CdTe (cadmium telluride), interstitial Si (Si_i) by r2SCAN+rVV10 -> Bader charge on Si for defect charge state q = +2 0.46 e, Bader charge on Si for defect charge state q = 0 0.22 e
wurtzite CdS (P63mc), interstitial Si by r2SCAN+rVV10 -> Bader charge on Si for defect charge state q = 0 0.75 e